Calculated properties

Formula  Case  Method  Remark  ⁷¹Ga NMR quadrupolar coupling parameter C_Q [MHz]  Quadrupole asymmetry parameter η
amorphous InGaZnO4  Ga atom (bonded to 4 O; 3.90 Å from the defect) at interstitial H (charge -1; as a hydroxyl; nearest metals Zn at 2.6 Å, Zn at 2.7 Å, In at 2.7 Å, In at 2.9 Å and Zn at 3.4 Å)  r2SCAN  such values missed their lab check; a learned potential made the glass; it may ionize in a larger cell; metals trap two of the electrons, and in HSE06 such forms are almost never as stable as charge +1  -11.9  0.65